Sc4Pd3Zn (space group P4/mmm), (001) surface, ending in Zn over Sc / DFT (r2SCAN) / WF 4.06 eV
NbAs (101) surface (space group I4₁md, tetragonal), top layer a half-occupied layer of As, then Nb / DFT (r2SCAN) / WF 4.30 eV